Simulation summary

## FeRu2Si (Fm-3m, #225), (331) face
r2SCAN meta-GGA results
surface energy: 2.77 J/m²

## luzonite AlGa3As4 (P-43m, #215), (310) face
r2SCAN meta-GGA results
surface energy: 0.94 J/m²

## CdSiN2 (I-42d), (101) surface
r2SCAN meta-GGA results
surface energy: 2.03 J/m²

## CrKO2 (R-3m, #166), (10-17) face
r2SCAN+U results
surface energy: 0.83 J/m²

## TiVFe6 (P4/mmm), (100) surface
r2SCAN meta-GGA results
surface energy: 2.45 J/m²

## Ho2S (Pnma), (011) surface
r2SCAN meta-GGA results
surface energy: 0.94 J/m²

## BaSi2B2O8 (Pnma, #62), (210) face
r2SCAN meta-GGA results
surface energy: 0.79 J/m²

## NbAu3 (P4/mmm), (001) surface
r2SCAN+rVV10 results
surface energy: 1.40 J/m²

## Ca2BiO2(AsO4) (Cmc21), (221) surface
r2SCAN meta-GGA results
surface energy: 0.76 J/m²

## CdAg4Sr (Cmmm, #65), (100) face
r2SCAN meta-GGA results
surface energy: 0.81 J/m²

## TiFeSbO6 (P4_2nm, #102), (100) face
r2SCAN+U results
surface energy: 1.19 J/m²

## ThY4N5 (I4/mmm, #139), (001) face
r2SCAN meta-GGA results
surface energy: 1.08 J/m²

## Li2Tl2GeTe4 (Fmm2), (110) surface
r2SCAN meta-GGA results
surface energy: 0.22 J/m²

## Cd2CaAs2 (P-3m1, #164), (0001) face
r2SCAN meta-GGA results
surface energy: 0.51 J/m²

## CoAsS (P213), (100) surface, no spin
r2SCAN+rVV10 results
surface energy: 1.44 J/m²

## Pd2Te (Pnma), (001) surface
r2SCAN+rVV10 results
surface energy: 0.77 J/m²